Computed values

CsKF2 (space group R-3m); DFT-PBEsol; energy of formation: -2.7 eV per atom
B2 W0.5Mo0.5; GAM; energy of formation: 0.0 eV per atom